Calculated properties

rev-vdW-DF2 predicts that Mo(cyclo[CCHCHCHCHCH]) adsorbed on Si-terminated Mo3Si(110) precovered with 17.7 Si per nm² (slab cell with a surface area of 1.35 nm²) (remark: the surface itself rearranges; the layer rearranges into a lower form than its reference; the search may have missed a lower arrangement of the layer) has a q_Bader(ads) of -0.40 e, an adsorption-induced work function shift Δφ of -0.81 eV and a highest adsorbate normal-mode frequency (harmonic approximation) of 3116 cm⁻¹.
r2SCAN gives P on S's site in zinc-blende ZnS (F-43m) (net spin 1 μB at charge +2 and 0 μB at charge +1) (remark: one charge is never the lowest (negative U); the spin is unsure; one charge would lose its carrier to a band) a configuration-coordinate difference ΔQ between the q = +2 and q = +1 equilibrium geometries of 3.79 amu^½ Å and a maximum displacement of any atom between the q = +2 and q = +1 geometries of 0.35 Å.
LAK on r2SCAN geometries gives an O atom (bonded to 4 In; to 3 In without the defect; 2.45 Å from the defect) at an O vacancy holding one H (charge +1; as H on metal; the missing O was bonded to 3 In and 1 Zn; nearest metals In at 1.9 Å, In at 2.3 Å, In at 2.3 Å, Zn at 2.7 Å and In at 3.3 Å) in non-crystalline In-Zn oxide of metal composition In:Zn = 2:1 (remark: such values missed their lab check; a learned potential made the glass) a ¹⁷O C_Q of 3.19 MHz.
ωB97M-V//r2SCAN+rVV10 gives the reaction MgCl2(THF)* + 2 H* (on O) → Mg vacancy holding 2 H + MgCl2(THF)(g) at a top Mg atom (originally bonded to 5 O) on pristine MgO(100) surface (1.41 nm² slab cell) (remark: not checked against measurements; a state may be metastable) an etch product desorption energy of 3.23 eV.
r2SCAN with HSE06 band edges gives Zr replacing Al in cubic ordered In₀.₂₅Al₀.₇₅As (No. 215) (ordered alloy, under the most favorable growth conditions for the defect, Δμ_Zr = -1.89 eV and Δμ_Al = -0.47 eV relative to the elemental phases) (remark: not checked against measurements) a formation energy in the +1 charge state with the Fermi level at the valence band maximum of 0.96 eV, a formation energy in the -1 charge state with the Fermi level at the valence band maximum of 4.51 eV, a formation energy in the -2 charge state with the Fermi level at the valence band maximum of 7.09 eV and a formation energy with the Fermi level at midgap of 2.04 eV.
PBE0-D3(BJ) on r2SCAN+rVV10 geometries gives the reaction Mg-O + H2 → Mg-H + H-O of one molecule with one Mg-O bond in amorphous-phase MgSiO₃ (one representative scissile bond (1.99 Å), attacked Mg centre bound to 5 O, leaving-group O bound to 1 Si and 2 Mg at 121° and 145° to the scissile bond) (remark: a learned potential made the glass) a calculated gamma-point energy gap of the simulation cell before exposure to the molecule of 6.20 eV and a calculated band gap Eg of the simulation cell (Γ point, pre-reactive complex) of 6.30 eV.
PBEsol ΔSCF on r2SCAN+rVV10 geometries predicts that a W atom (in F4W; bonded to 4 F, and to N and 2 Ti of the surface) of the adsorbed product of the step WF5* → WF4* + F* (earlier: WF6 dissociates at its bond to F) on pristine TiN(100) (surface coverage 0.86 nm⁻²) (remark: not checked against measurements; the product may have lower forms; less sure for a transition metal in a compound) has a XPS chemical shift of W 4f7/2 vs. W bonded to 6 F in WF₆(g) (adsorbate-free surface work function added) of -10.02 eV.
HSE06 ΔSCF on r2SCAN+rVV10 geometries predicts that a C atom (in C10H10O3Y; bonded to H, 2 C and Y; C-C 1.41 to 1.42 Å, C-Y 2.61 Å; one of 7 alike) of the adsorbed product of the step O-Y(C5H5)2* + O3 → O-Y(C5H5)(C5H5O3)* (earlier: YCp3 binds at O-H and loses Cp as CpH) on α-cristobalite SiO2(101) with 4.9 single silanols per nm² (coverage 0.61 per nm²) (remark: not checked against measurements; the product may have lower forms) has a core-level C 1s binding-energy shift (relative to C bonded to H, 2 C and Y in gaseous YCp3) of -0.11 eV.
ωB97M-V with measured sublimation enthalpies and rev-vdW-DF2's formation energy of the solid gives the reaction 2 Ni(iPr-amd)2(g) + 5 Al(CH3)3(g) → Ni2Al3(s) + 2 Al(iPr-amd)(CH3)2(g) + 2 CH3CHCH2(g) + 2 CH3CCH(g) + 2 CH3CN(g) + 2 CH2NH(g) + 4 C2H2(g) + 23/2 H2(g) + CH4(g) (iPr-amd: N,N'-diisopropylacetamidinate) (remark: this method missed its lab check) a reaction enthalpy at 298 K of 13.09 eV.
r2SCAN+rVV10 gives a capacitor stack at 0 V (film: wurtzite Zn₀.₆₇Mg₀.₃₃O (0001), both electrodes: N-terminated MoN (0001)) (8-cation-layer monodomain film, minority cations ordered in zigzag chains, sharp interfaces, NiAs-structure MoN electrodes strained to the film lattice) (remark: this method missed its lab check; an electrode reconstructed; carriers spilled into the film in r2SCAN+rVV10, so barriers and fields reflect a pinned band edge, not the interface; includes any change in the interface's bonding) a switching-induced shift of the electron injection barrier (P away from minus toward the electrode) of 0.51 eV and an effective charge-screening length l_eff of 0.028 Å.
harmonic transition-state theory on optB88-vdW//rev-vdW-DF2 predicts that HCOOH* → COOH* + H* on Rh(111) precovered with 9.9 F/nm² (slab cell with a surface area of 1.01 nm²) (remark: the same calculation in rev-vdW-DF2 missed its lab check on clean surfaces' barriers; the barrier may be too high, as the path starts above the reactants' lowest state; any barrier to entering the layer is left out) has a log10 of the reactive sticking probability at 300 °C, assuming no blocking by the layer of -1.7.
rev-vdW-DF2 predicts that the reaction TaCp(CO)4* → Ta(cyclo[CCHCHCHCH])(CO)4* + H* on N-terminated ε-TaN(10-11) (remark: this method puts whole depositions too far uphill; an adsorbate's ring lies on the surface, and has nearly left its metal) has a reaction energy at infinite separation of the adsorbed species of -1.45 eV.